First-principles data

KBa7Hf8N16 (space group #166)
functional: r²SCAN
enthalpy of formation: -1.33 eV per atom

CdGa2GeN4 (space group #121)
functional: r²SCAN
calculated minimum direct energy gap: 1.59 eV

NaSr2SbTe (space group #129)
functional: HSE
calculated band gap: 1.29 eV

Sr2La2O5 (space group Cmce)
functional: HSE
net magnetization: 0.00 μ_B/atom

FePd2 (space group #139), V_Fe^{0}, Fe-rich
functional: r²SCAN
energy of formation: 1.28 eV

CaAlGeN3 (space group #9)
functional: HSE
calculated band gap: 4.63 eV

Sr5Ti4NbN10 (space group #85)
functional: r2SCAN+rVV10
shear modulus μ: 47 GPa
elastic modulus: 127 GPa

SrAl47Si16 (space group #139)
functional: r²SCAN
net magnetization: 0.00 μ_B/atom

GaSBr (space group R3m)
functional: HSE06+D3
net magnetization: 0.00 μ_B/atom

Zr8N7 (space group #225)
functional: r²SCAN
bulk modulus: 237 GPa

Rb2Sn2O3 (space group #199)
functional: HSE
calculated minimum direct energy gap: 2.07 eV
calculated electronic band gap Eg with SOC included: 1.94 eV

SrCa3Lu8O16 (space group #26), (010) surface
functional: r²SCAN
IP: 5.49 eV